First-principles data

Fe₂Se₃ (#12) was studied in r²SCAN+rVV10, where its mass density equals 4.74 g cm⁻³ and its cohesion energy equals 3.91 eV/atom.
Within r²SCAN+U, SrLa2MnO6 (Cc) is found to have a mass density of 5.86 g cm⁻³ and an energy relative to competing phases of 58 meV per atom.
Within r²SCAN+rVV10, Pt₃P₄ (#1) is found to have a mass density of 10.70 g cm⁻³, an energy relative to competing phases of 69 meV per atom, a cohesion energy of 5.29 eV/atom and a density of states at the Fermi level of 0.12 per eV per atom.
Within DFT-r2SCAN, CaAgCuCl₄ (#6) is found to have a mass density of 3.37 g cm⁻³, an energy relative to competing phases of 41 meV per atom and a cohesion energy of 3.50 eV/atom.
Ru₇Si₈ (#146) was studied in DFT-r2SCAN, where its mass density equals 7.71 g cm⁻³, its energy relative to competing phases equals 59 meV per atom, its cohesion energy equals 6.01 eV/atom and its density of states at the Fermi level equals 0.38 per eV per atom.
Ti₆CuGa (#210) was studied in DFT-r2SCAN, where its mass density equals 5.55 g cm⁻³, its energy relative to competing phases equals 14 meV per atom, its cohesion energy equals 4.56 eV/atom and its density of states at the Fermi level equals 0.78 per eV per atom.
Ti₄B₂N (#31) was studied in DFT-r2SCAN, where its mass density equals 4.76 g cm⁻³, its energy relative to competing phases equals 15 meV per atom, its cohesion energy equals 6.25 eV/atom and its density of states at the Fermi level equals 0.50 per eV per atom.
Sc₄TiN₄ (#87) was studied in DFT-r2SCAN, where its mass density equals 4.26 g cm⁻³, its energy relative to competing phases equals 69 meV per atom, its cohesion energy equals 6.32 eV/atom and its density of states at the Fermi level equals 0.34 per eV per atom.
Within r²SCAN+rVV10, Au₄S (#2) is found to have a mass density of 13.33 g cm⁻³, an energy relative to competing phases of 35 meV per atom, a cohesion energy of 3.67 eV/atom and a density of states at the Fermi level of 0.12 per eV per atom.
Within r²SCAN+rVV10, Mg₅Cd₂Fe₂S₁₀ (#164) is found to have a mass density of 3.58 g cm⁻³, an energy relative to competing phases of 54 meV per atom and a cohesion energy of 3.91 eV/atom.
Within DFT-r2SCAN, Mg5TiO6 (P31m) (no spin) is found to have a mass density of 3.92 g cm⁻³ and a cohesion energy of 5.41 eV/atom.
FeGa₂S₅ (#4) was studied in r²SCAN+rVV10, where its mass density equals 4.16 g cm⁻³, its energy relative to competing phases equals 108 meV per atom and its cohesion energy equals 3.91 eV/atom.
Within DFT-r2SCAN, Mg₃Mn₂N₄ (#12) is found to have a mass density of 4.17 g cm⁻³, an energy relative to competing phases of 110 meV per atom, a cohesion energy of 4.14 eV/atom and a density of states at the Fermi level of 0.09 per eV per atom.
Within r²SCAN+U, NiWO₄ (#109) is found to have a mass density of 7.82 g cm⁻³.
Cs4MgTl4Sn8 (Immm) was studied in DFT-r2SCAN, where its mass density equals 4.85 g cm⁻³, its energy relative to competing phases equals 49 meV per atom and its cohesion energy equals 2.46 eV/atom.
NaSrP (#189) was studied in DFT-r2SCAN, where its mass density equals 3.09 g cm⁻³, its energy relative to competing phases equals -81 meV per atom and its cohesion energy equals 3.07 eV/atom.
Within r²SCAN+rVV10, Ti₂AsF (#123) is found to have a mass density of 5.25 g cm⁻³, an energy relative to competing phases of 347 meV per atom, a cohesion energy of 5.01 eV/atom and a density of states at the Fermi level of 0.73 per eV per atom.
Ba₂V₂O₅ (#123) was studied in DFT-r2SCAN, where its mass density equals 6.04 g cm⁻³, its energy relative to competing phases equals 90 meV per atom, its cohesion energy equals 5.84 eV/atom and its density of states at the Fermi level equals 0.45 per eV per atom.
Within r²SCAN+rVV10, Nb2MoO7 (P21/c) is found to have a mass density of 5.57 g cm⁻³, an energy relative to competing phases of 11 meV per atom, a cohesion energy of 6.64 eV/atom and a density of states at the Fermi level of 0.07 per eV per atom.
Within r²SCAN+rVV10, WAl₂As₄ (#1) is found to have a mass density of 6.31 g cm⁻³, an energy relative to competing phases of 256 meV per atom, a cohesion energy of 4.15 eV/atom and a density of states at the Fermi level of 0.10 per eV per atom.
Sc₅C₂ (#166) was studied in DFT-r2SCAN, where its mass density equals 3.14 g cm⁻³, its energy relative to competing phases equals 2 meV per atom, its cohesion energy equals 5.55 eV/atom and its density of states at the Fermi level equals 0.50 per eV per atom.
MgMnSn (#129) was studied in DFT-r2SCAN, where its mass density equals 5.23 g cm⁻³, its energy relative to competing phases equals -6 meV per atom, its cohesion energy equals 2.90 eV/atom and its density of states at the Fermi level equals 0.35 per eV per atom.
Pd₃S₈ (#148) was studied in DFT-r2SCAN, where its mass density equals 4.74 g cm⁻³, its energy relative to competing phases equals 57 meV per atom, its cohesion energy equals 3.49 eV/atom and its density of states at the Fermi level equals 0.39 per eV per atom.
Within r²SCAN+rVV10, SiTe3 (Cc) is found to have a mass density of 4.97 g cm⁻³, an energy relative to competing phases of 14 meV per atom and a cohesion energy of 3.13 eV/atom.